r2SCAN+rVV10 with PBEsol's Born charges and ε∞ run on anatase TiO2 with 1 Hf for Ti in 8 formula units, (101) film at -2% biaxial strain, space group Cm, the ideal anatase cell's axes, single domain at 0 K and fixed strain (remark: this method missed its lab check) finished: mean static permittivity = 43.1, static permittivity normal to the film = 64.4, static permittivity along a = 62.2, static permittivity along b = 42.4, static permittivity along c = 24.7
r2SCAN+rVV10 run on polar orthorhombic (Pca21) HfO2 with Al on 12.5% of the cation sites and F on 6.25% of the anion sites, stress-free, one quasi-random Hf28Al4O60F4 cell (remark: a more distorted form of the stress-free polar phase is lower) finished: mean static permittivity (at fixed strain) = 21.5, static permittivity along the long axis a (at fixed strain) = 17.8, static permittivity along b (at fixed strain) = 21.2, static permittivity along the polar axis c (at fixed strain) = 25.4
DFT-LDA run on anatase TiO2:Si (1 Si_Ti per 8 f.u.), (101) film at -2% biaxial strain, space group Cm, the ideal anatase cell's axes, single domain at 0 K and fixed strain (remark: the same calculation in r2SCAN+rVV10 missed its lab check) finished: mean static permittivity = 30.4, static permittivity normal to the film = 39.2, static permittivity along a = 39.1, static permittivity along b = 30.0, static permittivity along c = 22.1
DFT-LDA run on t-phase (P42/nmc) Hf0.5Zr0.5O2 with Gd and Ti dopants on 12.5% and 6.25% of the cation sites and compensating vacancies on 3.12% of the O sublattice, zero pressure, one Hf13Zr13Gd4Ti2O62 SQS (remark: the same calculation in r2SCAN+rVV10 missed its lab check; the tetragonal cell is distorted, and is tetragonal only on average) finished: mean static permittivity (at fixed strain) = 42.2, lowest principal static permittivity (at fixed strain) = 23.2, middle principal static permittivity (at fixed strain) = 36.0, highest principal static permittivity (at fixed strain) = 67.2
HSE06 hybrid DFT run on ZrO2 with the monoclinic P21/c structure and dual cation substitution by In (12.5%) and Nb (12.5%), zero pressure, one Zr24In4Nb4O64 SQS finished: mean static permittivity (at fixed strain) = 20.7, lowest principal static permittivity (at fixed strain) = 16.7, middle principal static permittivity (at fixed strain) = 21.8, highest principal static permittivity (at fixed strain) = 23.7
DFT-LDA run on yttrium and gallium co-doped monoclinic Hf0.5Zr0.5O2 (P21/c) on 6.25% and 6.25% of cation sites respectively, with 3.12% of O sites vacant for charge compensation, zero pressure, one Hf14Zr14Y2Ga2O62 SQS finished: mean static permittivity (at fixed strain) = 18.7, lowest principal static permittivity (at fixed strain) = 15.8, middle principal static permittivity (at fixed strain) = 20.0, highest principal static permittivity (at fixed strain) = 20.3
GGA-PBEsol run on gadolinium- and scandium-doped Pca2_1 HfO2 with the two dopants on 3.12% and 3.12% of the cation sites respectively and 1.56% of the O sites vacant for charge compensation, zero pressure, one Hf30GdScO63 SQS finished: mean static permittivity (at fixed strain) = 22.2, static permittivity along the long axis a (at fixed strain) = 19.8, static permittivity along b (at fixed strain) = 24.1, static permittivity along the polar axis c (at fixed strain) = 22.7
DFT-LDA run on TiO2 (anatase, 8 f.u.) with Ti partially replaced by 1 In and 1 P, T = 0 K, single domain, strain fixed at the zero-stress geometry, most favorable configuration found, SG Cm, ideal anatase cell axes, a ≤ b (remark: the same calculation in r2SCAN+rVV10 missed its lab check) finished: mean static permittivity = 26.4, static permittivity along a = 34.1, static permittivity along b = 28.2, static permittivity along c = 17.0
r2SCAN+rVV10 with PBEsol's Born charges and ε∞ run on Ti-site co-substituted SrTiO3 perovskite (1 Sc + 1 Nb, 4-f.u. cell), lowest-energy config. found, stress = 0, SG P1, pseudocubic a ≤ b ≤ c, single domain, 0 K, const. strain (remark: this method missed its lab check; a very soft mode makes the permittivity uncertain along one axis; functionals disagree on how polar it is; the cell is polar, so this may be a frozen ferroelectric's response; omits the quantum motion that keeps real SrTiO3 non-polar) finished: mean static permittivity = 127, static permittivity along a = 108, static permittivity along b = 109, static permittivity along c = 165
GGA-PBEsol run on vacancy-compensated Lu-doped Hf0.5Zr0.5O2 (monoclinic, P21/c) with 6.25% Lu on cation sites and 1.56% vacancies on O sites, epitaxial constraint: polar phase (001), biaxial strain -2%, orientation of lowest energy for this phase, 1 SQS, Hf15Zr15Lu2O63 (remark: not checked against measurements) finished: mean static permittivity (at fixed strain) = 18.1, static permittivity normal to the film (at fixed strain, with its long axis along the film's normal and its twofold axis in the film's plane) = 15.7, mean optical permittivity = 5.10, lowest principal static permittivity (at fixed strain) = 15.4, middle principal static permittivity (at fixed strain) = 19.2, highest principal static permittivity (at fixed strain) = 19.8
r2SCAN+rVV10 with PBEsol's Born charges and ε∞ run on LaScO3 (perovskite), (001) epilayer, biaxial strain -2%, SG P21/m, pseudocubic a ≤ b, single domain, T = 0 K, const. strain (remark: not checked against measurements) finished: mean static permittivity = 27.8, static permittivity normal to the film = 32.1, static permittivity along a = 25.0, static permittivity along b = 26.4, static permittivity along c = 32.0
GGA-PBEsol run on SrTiO3–BaTiO3 perovskite superlattice with (110) orientation, 2 and 2 cation planes in turn, stress-free, space group Pc, pseudocubic axes a ≤ b, single domain at 0 K and fixed strain (remark: the same calculation in r2SCAN+rVV10 missed its lab check; the cell is polar, so this may be a frozen ferroelectric's response; omits the quantum motion that keeps real SrTiO3 non-polar) finished: mean static permittivity = 112, static permittivity normal to the layers = 109, static permittivity along a = 93.5, static permittivity along b = 93.5, static permittivity along c = 150
r2SCAN meta-GGA run on tetragonal (P42/nmc) Hf0.75Zr0.25O2 with Sr on 3.12% of the cation sites and compensating vacancies on 1.56% of the O sites, stress-free, one quasi-random Hf23Zr8SrO63 cell (remark: the same calculation in r2SCAN+rVV10 missed its lab check; the tetragonal cell is distorted, and is tetragonal only on average; linear only in small fields) finished: mean static permittivity (at fixed strain) = 27.7, lowest principal static permittivity (at fixed strain) = 25.0, middle principal static permittivity (at fixed strain) = 28.4, highest principal static permittivity (at fixed strain) = 29.8
r2SCAN meta-GGA run on ZrO2 with the monoclinic P21/c structure and dual cation substitution by Ga (6.25%) and V (6.25%), zero pressure, one Zr28Ga2V2O64 SQS finished: mean static permittivity (at fixed strain) = 22.2, lowest principal static permittivity (at fixed strain) = 17.0, middle principal static permittivity (at fixed strain) = 24.0, highest principal static permittivity (at fixed strain) = 25.5
r2SCAN meta-GGA run on tetragonal (P42/nmc) ZrO2 with Gd on 3.12% of the cation sites, Ga on 3.12% of the cation sites and compensating vacancies on 1.56% of the O sites, stress-free, one quasi-random Zr30GdGaO63 cell (remark: the same calculation in r2SCAN+rVV10 missed its lab check) finished: mean static permittivity (at fixed strain) = 47.2, lowest principal static permittivity (at fixed strain) = 19.7, middle principal static permittivity (at fixed strain) = 58.8, highest principal static permittivity (at fixed strain) = 63.2
r2SCAN meta-GGA run on ZrO2 in the polar orthorhombic (Pca2₁) phase with anion-site N (3.12%) and compensating vacancies on 1.56% of the O sites, (001) thin film biaxially strained by 0%, Zr32O61N2 simulation cell (remark: not checked against measurements) finished: mean static permittivity (at fixed strain) = 25.7, static permittivity normal to the film (at fixed strain) = 28.1, mean optical permittivity = 5.12, static permittivity along the long axis a (at fixed strain) = 22.0, static permittivity along b (at fixed strain) = 27.0, static permittivity along the polar axis c (at fixed strain) = 28.1
r2SCAN meta-GGA run on monoclinic HfO2, space group P21/c, with Si substituted on 12.5% of the cation sublattice, zero pressure, one Hf28Si4O64 SQS (remark: the monoclinic phase is strongly distorted) finished: mean static permittivity (at fixed strain) = 19.9, lowest principal static permittivity (at fixed strain) = 15.3, middle principal static permittivity (at fixed strain) = 20.2, highest principal static permittivity (at fixed strain) = 24.1
DFT-LDA run on polar orthorhombic Hf0.5Zr0.5O2 (space group 29) with cation-site La at 18.8% and compensating O vacancies on 4.69% of the O sublattice, zero pressure, one Hf13Zr13La6O61 SQS finished: mean static permittivity (at fixed strain) = 25.0, static permittivity along the long axis a (at fixed strain) = 24.2, static permittivity along b (at fixed strain) = 25.2, static permittivity along the polar axis c (at fixed strain) = 25.7
GGA-PBEsol run on vacancy-compensated Al-doped ZrO2 (monoclinic, P21/c) with 6.25% Al on cation sites and 1.56% vacancies on O sites, epitaxial constraint: polar phase (001), biaxial strain -2%, orientation of lowest energy for this phase, 1 SQS, Zr30Al2O63 (remark: not checked against measurements) finished: mean static permittivity (at fixed strain) = 20.3, static permittivity normal to the film (at fixed strain, with its long axis along the film's normal and its twofold axis in the film's plane) = 17.9, mean optical permittivity = 5.21, lowest principal static permittivity (at fixed strain) = 16.8, middle principal static permittivity (at fixed strain) = 21.2, highest principal static permittivity (at fixed strain) = 23.1
DFT-LDA run on rutile-type TiO2–SnO2 superlattice with (001) interfaces, 1 and 3 cation planes in turn, stress-free, space group Cmmm, the ideal rutile cell's axes a ≤ b, single domain at 0 K and fixed strain (remark: the same calculation in r2SCAN+rVV10 missed its lab check; undoped rutile TiO2 comes out much too soft) finished: mean static permittivity = 20.1, static permittivity normal to the layers = 18.6, static permittivity along a = 20.8, static permittivity along b = 20.8, static permittivity along c = 18.6
r2SCAN+rVV10 run on polar orthorhombic (Pca21) ZrO2 with Y on 3.12% of the cation sites and F on 1.56% of the anion sites, stress-free, one quasi-random Zr31YO63F cell finished: mean static permittivity (at fixed strain) = 24.7, static permittivity along the long axis a (at fixed strain) = 21.1, static permittivity along b (at fixed strain) = 26.5, static permittivity along the polar axis c (at fixed strain) = 26.6
DFT-LDA run on vacancy-compensated Ba-doped Hf0.75Zr0.25O2 (monoclinic, P21/c) with 3.12% Ba on cation sites and 1.56% vacancies on O sites, zero pressure, one Hf23Zr8BaO63 SQS finished: mean static permittivity (at fixed strain) = 18.2, lowest principal static permittivity (at fixed strain) = 15.0, middle principal static permittivity (at fixed strain) = 19.3, highest principal static permittivity (at fixed strain) = 20.4
r2SCAN+rVV10 run on vacancy-compensated Sb-doped HfO2 (monoclinic, P21/c) with 18.8% Sb on cation sites and 4.69% vacancies on O sites, zero pressure, one Hf26Sb6O61 SQS finished: mean static permittivity (at fixed strain) = 20.6, lowest principal static permittivity (at fixed strain) = 17.5, middle principal static permittivity (at fixed strain) = 20.6, highest principal static permittivity (at fixed strain) = 23.7
HSE06 hybrid DFT run on monoclinic (P21/c) HfO2 supercell with 6.25 Y atoms per 100 cation sites and 1.56 compensating vacancies per 100 O sites, with the dopants filling consecutive cation planes stacked along [001] of the polar phase, unstrained Hf30Y2O63 supercell finished: mean static permittivity (at fixed strain) = 16.8, lowest principal static permittivity (at fixed strain) = 14.5, middle principal static permittivity (at fixed strain) = 17.1, highest principal static permittivity (at fixed strain) = 18.7
HSE06 hybrid DFT run on tetragonal (P42/nmc) ZrO2 with Si on 12.5% of the cation sites, with the dopants filling adjacent cation planes in turn, normal to the polar phase's b axis, stress-free, Zr28Si4O64 cell (remark: the same calculation in r2SCAN+rVV10 missed its lab check) finished: mean static permittivity (at fixed strain) = 29.1, lowest principal static permittivity (at fixed strain) = 23.7, middle principal static permittivity (at fixed strain) = 30.7, highest principal static permittivity (at fixed strain) = 32.9
r2SCAN+rVV10 with PBEsol's Born charges and ε∞ run on rutile TiO2 with 4 interstitial H and 1 Ti vacancy in 16 formula units, lowest arrangement found, stress-free, space group C2/m, the ideal rutile cell's axes a ≤ b, single domain at 0 K and fixed strain (remark: this method missed its lab check; functionals disagree over twofold along one direction; functionals disagree on whether it's polar; undoped rutile TiO2 comes out much too soft) finished: mean static permittivity = 224, static permittivity along a = 132, static permittivity along b = 132, static permittivity along c = 409
r2SCAN meta-GGA run on tetragonal P42/nmc Hf0.5Zr0.5O2 with Sr substituting 6.25% of the cation sites and charge-compensating vacancies on 3.12% of the O sites, epitaxial constraint: polar phase (111), biaxial strain -2%, orientation of lowest energy for this phase, 1 SQS, Hf15Zr15Sr2O62 (remark: the same calculation in r2SCAN+rVV10 missed its lab check; the tetragonal cell is distorted, and is tetragonal only on average) finished: mean static permittivity (at fixed strain) = 27.4, static permittivity normal to the film (at fixed strain, with its fourfold axis at about 55° to the film's normal) = 28.1, lowest principal static permittivity (at fixed strain) = 25.3, middle principal static permittivity (at fixed strain) = 27.4, highest principal static permittivity (at fixed strain) = 29.5
r2SCAN meta-GGA run on Hf0.5Zr0.5O2 in space group Pca2₁ (No. 29), zero pressure, one Hf16Zr16O64 SQS finished: mean static permittivity (at fixed strain) = 23.6, static permittivity along the long axis a (at fixed strain) = 20.5, static permittivity along b (at fixed strain) = 25.8, static permittivity along the polar axis c (at fixed strain) = 24.6
r2SCAN+rVV10 run on tetragonal P42/nmc HfO2 with Bi substituting 12.5% of the cation sites and charge-compensating vacancies on 3.12% of the O sites, zero pressure, one Hf28Bi4O62 SQS (remark: this method missed its lab check; the tetragonal cell is distorted, and is tetragonal only on average) finished: mean static permittivity (at fixed strain) = 33.0, lowest principal static permittivity (at fixed strain) = 23.5, middle principal static permittivity (at fixed strain) = 31.6, highest principal static permittivity (at fixed strain) = 43.9
HSE06 hybrid DFT run on polar orthorhombic Hf0.5Zr0.5O2 (space group 29) with cation-site Ho at 6.25% and compensating O vacancies on 1.56% of the O sublattice, zero pressure, one Hf15Zr15Ho2O63 SQS finished: mean static permittivity (at fixed strain) = 22.7, static permittivity along the long axis a (at fixed strain) = 19.6, static permittivity along b (at fixed strain) = 24.0, static permittivity along the polar axis c (at fixed strain) = 24.6
DFT-LDA run on anatase TiO2 with 1 Al for Ti and 1 P for Ti in 8 formula units, lowest arrangement found, stress-free, space group P1, the ideal anatase cell's axes a ≤ b, single domain at 0 K and fixed strain (remark: the same calculation in r2SCAN+rVV10 missed its lab check) finished: mean static permittivity = 28.0, static permittivity along a = 29.7, static permittivity along b = 35.7, static permittivity along c = 18.6
GGA-PBEsol run on rutile TiO2 codoped with 2 Y_Ti and 2 Cl_O per 8 f.u., lowest arrangement found, stress-free, space group Imma, the ideal rutile cell's axes a ≤ b, single domain at 0 K and fixed strain (remark: the same calculation in r2SCAN+rVV10 missed its lab check; undoped rutile TiO2 comes out much too soft) finished: mean static permittivity = 64.6, static permittivity along a = 76.0, static permittivity along b = 76.0, static permittivity along c = 41.9